Simulation summary

Crystal, Space group, System, Functional, Remark, Result, experiment
Cs2RbAsF6, Fm-3m, +0.8% uniaxial strain along [110], DFT-r2SCAN, -, "energy relative to the unstrained cell 0.106 meV/atom; uniaxial stress, positive in tension 0.205 GPa", -
HgLiRbF6, "P312, trigonal", -, DFT-PBEsol, -, volume 17.3 Å³/atom, -
LaYIrPd, F-43m, -, DFT-r2SCAN, -, "density of states within about 0.2 eV of the Fermi level 0.547 states/eV per atom; mean Fermi velocity 5.907 10⁵ m/s; Drude plasma energy (mean over directions) 5.058 eV; resistivity times mean free path, ρλ (mean over directions) 12.31 10⁻¹⁶ Ω m²", -
MoVSe2Te2, P3m1, -, r2SCAN+rVV10, -, lattice constant a 3.448 Å; lattice constant c 13.48 Å; density 6.698 g/cm³; mean distance to the nearest neighbour 2.581 Å, -
PdPtSi4, "P4/mmm, tetragonal", P = 10 GPa, DFT-HSE06, -, calculated band gap 0.00 eV, -
RbAsCl3F, "P1, triclinic", -, DFT-PBEsol, -, elastic Debye temperature 100.2 K, -
CdInScSe3, "Cmcm, orthorhombic", lattice parameters set to ScInZnSe3 values, DFT-PBEsol, -, mean distance to the nearest neighbour 2.678 Å; mean distance from the Cd site to its 4 nearest neighbours 2.578 Å, -
FeVSb, "P63/mmc, hexagonal", uniaxially strained by -3% along [1-100], DFT-PBEsol, -, mean transverse strain 1.166 %, -
1T-TaSe2, P-3m1, -2% uniaxial strain along [1-100], rVV10, -, "density of states within about 0.2 eV of the Fermi level 0.537 states/eV per atom; mean Fermi velocity 5.116 10⁵ m/s; energy relative to the unstrained cell 3.411 meV/atom; uniaxial stress, positive in tension -2.419 GPa", -
Ag4SiGeTe6, "Cm, monoclinic", -, DFT-PBEsol, -, volume 29.9 Å³/atom, -
PtPdCu8, "P4/m, tetragonal", lattice parameters set to Ir8PdPt values, DFT-r2SCAN, -, density of states within about 0.2 eV of the Fermi level 0.395 states/eV per atom, -
La6Sb3Se2S, "C2/m, monoclinic", -, DFT-PBEsol, -, bulk modulus 66 GPa, -
wurtzite BP, P63mc, -0.8% uniaxial strain along [0001], GFN1-xTB (tight binding), -, "energy relative to the unstrained cell 0.992 meV/atom; uniaxial stress, positive in tension -3.348 GPa", -
InP, P4/nmm, -, HSE06+D3(BJ), -, calculated band gap 0.00 eV, "InP (sphalerite, F-43m): band gap 1.3 eV"
Mg2Hg2S3Se, R3m, "-3% biaxial strain in the (11-20) plane, other dimensions held", DFT-PBEsol, -, calculated band gap 0.26 eV, -
Ga3CuAs2Se2, "P-4m2, tetragonal", -, PBEsol+D3(BJ), -, formation energy -0.32 eV/atom, -
CdBaOSe, "P63mc, hexagonal", "+1.5% biaxial strain in (0001), no Poisson relaxation", DFT (LDA), without LO-TO splitting, highest zone-center phonon frequency 509 cm-1, -
TiV2Ru, F-43m, at 9 GPa, HISS, -, calculated band gap 0.00 eV, -
TaNbC2, P-6m2, -, DFT (LDA), -, formation energy -0.43 eV/atom, -
CuIr2Mg3, "Cmmm, orthorhombic", -, DFT-r2SCAN, -, formation energy -0.29 eV/atom, -
Zn4SeSPo2, "I-4, tetragonal", -, PET-MAD-S 1.6+D3(BJ) (machine-learned potential), -, lowest optical phonon at the zone centre (negative if imaginary) 50.60 cm⁻¹, -
DyIrSi3, I4mm, +1% uniaxial strain along [100], PET-OMat-S (machine-learned potential), -, volume 17.3 Å³/atom, -
AgCaSrP, "F-43m, cubic", -, DFT-HSE06, -, calculated smallest direct gap 0.429 eV, -
InAl3P2Sb2, "Cm, monoclinic", -, DFT-HSE06, -, formation energy -0.39 eV/atom, -
B5PAsSb3, R3m, -1.5% biaxial strain in the (10-10) plane, DFT-r2SCAN, -, "energy relative to the unstrained cell 6.916 meV/atom; mean in-plane stress, positive in tension -4.764 GPa", -
IrN2, P21/c, -1.5% uniaxial strain along [100], DFT-PBEsol, -, volume 9.0 Å³/atom, -
AgMo3, "Pm-3n, cubic", -, LDA+SOC, -, density of states within about 0.2 eV of the Fermi level 0.725 states/eV per atom, -
Zn3Pb3TeSe5, "Cm, monoclinic", -, TASK, -, calculated band gap 1.40 eV, -
AgNCO, "P21/m, monoclinic", -, PET-MAD-S 1.6+D3(BJ) (machine-learned potential), -, lowest optical phonon at the zone centre (negative if imaginary) 37.87 cm⁻¹, -
BiTaNa2O6, "R3, rhombohedral", -, DFT-PBEsol, -, elastic Debye temperature 440.7 K, -
SnSiC, "P-3m1, trigonal", uniaxially strained by +3% along [1-100], DFT-PBEsol, -, calculated band gap 0.00 eV, -
AlGa3As2Sb2, "P3m1, trigonal", -, DFT-r2SCAN, -, volume 25.8 Å³/atom, -